DFT results

With r2SCAN+D3(BJ)-ATM, we obtain for the (110) facet of N5Ti6 (C2/m, monoclinic) (4.3 Å film) a work function of 3.4 eV. With optB88-vdW, we obtain for the (10-10) facet of IrRh2Zn3Zr3 (P-62m, hexagonal) (18.8 Å film) a work function of 3.6 eV. With r2SCAN, we obtain for a (100) surface slab of MnPt2Zr (about 8 Å thick, with Co for the outermost Mn) (remark: doubtful: the cell isn't fully relaxed) a work function of 4.4 eV. With PBEsol, we obtain for the (110) facet of RhSnZn (F-43m, cubic) (6.4 Å film) a work function of 4.5 eV. With HSE06+D3(BJ), we obtain for a 2D sheet of In2ScSe4 (R-3m, rhombohedral) (1 layer) a work function of 3.8 eV. Calculations on the (11-20) facet of CoCu2 (P-6m2, hexagonal) (3.7 Å film) with r2SCAN yield a work function of 4.4 eV. Calculations on the (0001) facet of Ag8Cu (R-3, rhombohedral) (20.8 Å film) with HISS yield a work function of 4.2 eV. Calculations on a (001) surface slab of AlAu3Ga2 (about 10 Å thick ({001} on the underlying tetragonal axes), with Ag for the outermost Au) with HSE12 (remark: doubtful) yield a work function of 3.5 eV. With LDA, we obtain for the (001) facet of KAgF3 (potassium trifluoroargentate(II)) (Pnma, orthorhombic) (12.0 Å film) (remark: doubtful: the cells may differ in a second way, such as a distortion that only some of them made, so their differences needn't come from the stated change) a work function of 6.6 eV. Calculations on the (11-20) facet of AlCoCu2 (R3m, rhombohedral) (7.8 Å film) with HSE06 (remark: doubtful) yield a work function of 4.4 eV. With LDA, we obtain for the (110) facet of Au4Ni (I4/m, tetragonal) (13.4 Å film) a work function of 5.5 eV. With r2SCAN, we obtain for a (010) film of SrRuSi2 (about 8 Å thick (on the ordered crystal's own axes), with Os for the outermost Ru) a work function of 3.6 eV. Calculations on a (10-10) film of CoAuSn4 (about 8 Å thick ({211} on the underlying cubic axes), with In for the outermost Sn) with BEEF-vdW (remark: doubtful: a label or description may not fit the structure that was computed) yield a work function of 4.4 eV. With r2SCAN+rVV10, we obtain for a 2D sheet of MoSe3SnTe (Pm, monoclinic) (1 layer) (remark: doubtful) a work function of 5.6 eV. With PBEsol, we obtain for a (001) surface slab of Al3Fe4 (about 10 Å thick ({100} on the underlying cubic axes), with In for the outermost Al) a work function of 4.0 eV. Calculations on the (001) facet of In4Mg4Sn (I4/mmm, tetragonal) (6.6 Å film) with v2-sregTM yield a work function of 4.0 eV.